With DFT-LDA, we obtain for monoclinic (P21/c) HfO2 with La on 6.25% and Sc on 6.25% of cation sites and compensating vacancies on 3.12% of O sites (relaxed lattice parameters and positions (zero stress), one Hf28La2Sc2O62 SQS, no configurational averaging) (remark: not checked against measurements) an energy relative to the polar Pca21 phase of -26.4 meV per formula unit. Calculations on a gain peak (mostly the N-H stretch of weakly hydrogen-bonded NH bonded to three Al) in the infrared difference spectrum (after less before, reacting groups only, field normal to the surface, 20 cm-1 line width) of the step N-H* + HfCl4 → N-HfCl3* + HCl on AlN(10-10), with one NH2 on each top Al and one H on each top N (0.9 nm² cell) with r²SCAN+rVV10 (remark: noisy force constants; the product may have lower forms) yield a harmonic wavenumber of 3337 cm-1. Calculations on phosphorus–oxygen bond rupture in a cluster model of P2O5–SiO2 glass, PO(OH)2-OPO(OH)2, on reaction with the OH⁻ anion in aqueous media (extra explicit waters: 3, etchant: 1 M, mechanism: direct (no adduct), path: alternative to the lowest found) with ωB97M-V/SMD//B3LYP-D4 (remark: this method missed its lab check) yield a Gibbs energy barrier at 25 °C (largest rise from the reactants or any minimum reached first) of 111.9 kJ/mol. Calculations on a free-standing (101) film of 5 cation layers cut from tetragonal (P42/nmc) Hf0.5Zr0.5O2 (indexed on a 3.6 × 3.6 × 5.2 Å cell, Hf and Zr in alternate planes, with 3 H2O taken up on each face per 45 Å² cell) with r²SCAN+rVV10 (remark: this method missed its lab check; it may have no barrier to the lower form; only metastable) yield a surface energy (mean of both faces, relative to the crystal and free H2O at 0 K) of 0.1 J/m² and an energy change from the bare film (per H2O taken up, negative if favorable) of -1.366 eV. Calculations on a free-standing (001) slab of monoclinic (P21/c) HfO2 with 6 cation layers (NH3 adsorbed on both faces, 1 per 26 Å² on each) with r²SCAN+rVV10 (remark: not checked against measurements; sensitive to the arrangement of H) yield a spacing between cation layers 1 and 2 (counted from the face with the higher vacuum level) of 2.599 Å, a spacing between cation layers 2 and 3 (counted from the face with the higher vacuum level) of 2.595 Å, a spacing between cation layers 3 and 4 (counted from the face with the higher vacuum level) of 2.595 Å, a spacing between cation layers 4 and 5 (counted from the face with the higher vacuum level) of 2.594 Å and a spacing between cation layers 5 and 6 (counted from the face with the higher vacuum level) of 2.576 Å. Calculations on a Cl atom (in Cl2Ge; bonded to Ge, and to Si of the surface; one of 2 alike) of reacted GeCl4 (split into Cl2Ge (on Si) and 2 × Cl (on Si)) on bare Si(100), with buckled dimers (p(2×2)) (coverage 0.85 per nm²) with r²SCAN+rVV10 (remark: other products may be lower) yield a bond length Cl-Ge of 2.47 Å, a bond length Cl-Si (to the surface) of 2.31 Å and a height above the adsorbate-free surface's top heavy atom of 1.7 Å. Calculations on the gas-phase electron–GeF2Cl2 collision process yielding the GeFCl2⁺ fragment ion, a neutral F atom and 2 free electrons with ωB97M-V//ωB97X-D3(BJ) (remark: not checked against measurements) yield a thermochemical threshold energy at 0 K of 14.01 eV. Calculations on a Ru substitutional (RuC) in carbon in No. 227 (overall spin moment 1 μB when the defect charge is +1, 0 μB when it is 0) with DFT (r2SCAN) (remark: one charge would lose its carrier to a band) yield a mass-weighted displacement ΔQ between the charge states (+1/0) of 0.24 amu^½ Å and a largest displacement of an atom between the charge states (+1/0) of 0.02 Å. With HSE06 at r²SCAN's lattice, we obtain for a N-for-O substitution adjacent to a Hf-for-Al substitution (NO–HfAl) in α-alumina (charge 0, C1 symmetry, local vibrational mode: the only one) (remark: its lab check passed, but had no case like this; the structure may be metastable in r2SCAN; may lie within the host's longitudinal optical band) a harmonic wavenumber of 926 cm-1. With ωB97M-V/SMD//B3LYP-D4, we obtain for the fourth transition state in the aqueous cleavage of the Si-O bond of SiF3-OAs(OH)2 (a cluster model of arsenic-doped oxide) by HF2⁻ (3 further explicit waters, etchant at 1 mol/L, associative path; at this point: Si-F forms and H transfer) a Si-O Wiberg bond order (bond to the leaving group) of 0.66, an intrinsic atomic orbital charge on the central Si of 2.00 e, an intrinsic atomic orbital charge on the leaving O of -0.97 e and a Si-F Wiberg bond order (forming bond) of 0.10. Calculations on the aqueous oxidation of the Si-Si bond of SiH2(OH)-Si(SiH3)2GeH3 (a cluster model of SiGe) by HO2⁻ (with 3 extra water molecules treated explicitly, 1 mol L⁻¹ etchant, oxidation via a multistep mechanism) with B3LYP-D4/C-PCM (remark: this method missed its lab check) yield a Gibbs energy rise at 25 °C (between the two points that set ωB97M-V's barrier) of 40.5 kJ/mol. Calculations on a free pair of neutral titanium and lanthanum atoms (lowest state found, referenced to the free atoms) with scalar-relativistic ωB97M-V (remark: not checked against measurements) yield an interaction energy (1.3 Å apart) of 44.35 eV, an interaction energy (1.4 Å apart) of 28.50 eV, an interaction energy (1.5 Å apart) of 17.98 eV, an interaction energy (1.6 Å apart) of 10.74 eV, an interaction energy (1.8 Å apart) of 2.839 eV and an interaction energy (2 Å apart) of -0.099 eV.